Simulation summary

compound  case  theory  remark  IR band intensity per simulation cell (electric field along the surface normal) [km/mol]
hydroxylated (101) face of α-cristobalite SiO2 with 4.9 OH nm⁻² present as single silanols  band of the twist of SiH2 bonded to two O (one mode per cell) at the reacting site after the step O-SiH3* + H2O → O-SiH2(OH)* + H2 (earlier: SiH3(NiPr2) binds at O-H and loses NiPr2 as HNiPr2), 1.6 nm² surface cell  rev-vdW-DF2  not checked against measurements; the product may have lower forms  3.0
otherwise H-covered Si(111)  band of the Si-Si stretch of SiH bonded to two Cl and Si (mixed with the motion of the slab's own bonds; symmetric Si-Cl stretch of Cl bonded to Si; one mode per cell) at the reacting site after the step SiH2Cl2(g) → SiHCl2* + H* (at two neighbouring top atoms (bare Si and bare Si)), 1.2 nm² cell  rev-vdW-DF2  not checked against measurements; the product may have lower forms; less sure, as it couples to atoms that were held  2.2